Calculated properties

HISS predicts that CaYIr$_2$Ga (Imm2) (shear strain of +1.5% between the [001] and [100] directions) has a calculated VBM–CBM gap of 0.0 eV. DFT-PBEsol gives SrMgIn$_3$ (I$\bar{4}$m2) an atomic volume of 27 Å³ per atom. DFT-r2SCAN gives SrMgAg (I4/mmm) a room-temperature resistivity of 15 μΩ-cm. DFT-PBEsol gives Zn$_3$Se$_2$Te (C222) a speed of sound (shear waves, polycrystal) of 2.206 km s⁻¹ and an elastic Debye temperature θ$_D$ of 253.9 K.